GGA-PBE predicts that ordered Hf0.25Zr0.25Ti0.5Si2 (space group Cm) (remark: doubtful: it includes the strain energy of another functional's geometry) has a mixing enthalpy with respect to Amm2 HfTiSi4 and Amm2 ZrTiSi4 of -0.224 meV per atom.